According to r²SCAN, Sn_Si in tetragonal dizirconium silicide (space group No. 140) (substituted fraction x = 1/8) has a substitution energy of 1.2 eV. According to HSE06, Se_Te in tetragonal manganese(II) telluride (space group No. 119) (substituted fraction x = 1/16) has a substitution energy of -0.6 eV. According to r2SCAN+SOC, Au_Mo (6-fold site) in monoclinic pentamolybdenum trisilicide (space group No. 15) (substituted fraction x = 1/20) (remark: doubtful: it includes the strain energy of another functional's geometry) has a substitution energy of 2.3 eV. At the HSE06 level, Br_Te in trigonal La3Te2S (space group No. 164) (substituted fraction x = 1/8) shows a substitution energy of 0.7 eV. According to PBEsol, Co substituting for Pt in PtAgF4 (space group Fmmm) (1 in 4) has a substitution energy of -2.0 eV. At the PBEsol level, In substituting for Zn (next to 4 Te) in Cd2Zn2STe3 (space group Pm) (1 in 8) (remark: doubtful) shows a substitution energy of 0.9 eV. At the TM level, As_Se (5-fold site) in orthorhombic barium triselenide (space group No. 63) (substituted fraction x = 1/24) (remark: doubtful: it includes the strain energy of another functional's geometry) shows a substitution energy of 1.5 eV. At the MACE-MPA-0 (machine-learned potential) level, Ni_Co in cubic Ti-Co-Pt compound TiCo4Pt (space group No. 216) (substituted fraction x = 1/16) shows a substitution energy of -0.1 eV.